First-principles data

With LAK on r²SCAN geometries, we obtain for fluorine-doped P6₃mc GaN with 1.39% substitution on the nitrogen sublattice (6.1×10²⁰ dopant atoms/cm³) (q = 0 dopants in a periodic supercell, undoped-host r2SCAN lattice parameters, site symmetry Cs, scalar-relativistic) (remark: not checked against measurements; another form is close in energy, and other methods may prefer it; other states lie between the host-like edges) a calculated change in the gap between the host-like VBM and CBM on doping of 0.199 eV.

Calculations on P63mc AlN containing 1.3×10²¹ cm⁻³ of Sb_N substitutional defects (2.78% of N sites) (neutral dopants arranged periodically, fixed undoped r2SCAN cell, without spin-orbit interaction) with LAK on r²SCAN geometries (remark: the same calculation in HSE06 missed its lab check; other states lie between the host-like edges) yield a calculated change in the gap between the host-like VBM and CBM on doping of 0.033 eV.

With LAK on r²SCAN geometries, we obtain for bulk AlAs (F-43m) in which 3.12% of the arsenic sites are occupied by carbon (impurity density 6.8×10²⁰ cm⁻³) (neutral dopants arranged periodically, fixed undoped r2SCAN cell, without spin-orbit interaction) (remark: the same calculation in HSE06 missed its lab check) a calculated change in the gap between the host-like VBM and CBM on doping of -0.031 eV.

Calculations on wurtzite CdSe (P63mc) with Cl on 1.39% of the Se sites (2.4×10²⁰ cm⁻³) (periodic array of neutral dopants, at the undoped r2SCAN+rVV10 lattice, no spin-orbit coupling) with TASK on r²SCAN geometries (remark: the same calculation in HSE06 missed its lab check) yield a calculated change in the gap between the host-like VBM and CBM on doping of -0.022 eV.

Calculations on bulk InP (F-43m) in which 3.12% of the indium sites are occupied by boron (impurity density 6.1×10²⁰ cm⁻³) (regular array of uncharged dopant atoms, r2SCAN+rVV10-optimized cell of the undoped host, spin-orbit effects omitted) with LAK on r²SCAN geometries (remark: the same calculation in HSE06 missed its lab check) yield a calculated change in the gap between the host-like VBM and CBM on doping of -0.206 eV.

Calculations on bulk CdTe (F-43m) in which 6.25% of the tellurium sites are occupied by antimony (impurity density 9.0×10²⁰ cm⁻³) (regular array of uncharged dopant atoms, r2SCAN+rVV10-optimized cell of the undoped host, spin-orbit effects omitted) with TASK on r²SCAN geometries (remark: the same calculation in HSE06 missed its lab check) yield a calculated change in the gap between the host-like VBM and CBM on doping of -0.142 eV.

Calculations on cubic BN (F-43m) with Ge at 6.25% of the B positions and a dopant density of 5.3 × 10²¹ /cm³ (neutral dopants arranged periodically, fixed undoped r2SCAN cell, without spin-orbit interaction) with r2SCAN meta-GGA (remark: the same calculation in HSE06 missed its lab check) yield a calculated change in the gap between the host-like VBM and CBM on doping of -0.280 eV.

With r²SCAN on r²SCAN+rVV10 geometries, we obtain for 2H-MoTe2 (space group P63/mmc) doped with 1.6×10²¹ cm⁻³ nitrogen occupying 6.25% of the tellurium sites (bulk layered host at its undoped r2SCAN+rVV10 lattice constants, regularly spaced neutral dopants, without spin-orbit effects) (remark: not checked against measurements) a calculated change in the gap between the host-like VBM and CBM on doping of 0.485 eV.